When Ba2Zn2Se3S (Pm) is calculated with PBEsol, the ΘD (elastic) is 184.1 K.

When Ca3SO5 (Imm2, orthorhombic) is calculated with HISS, the ΘD (elastic) is 471.9 K.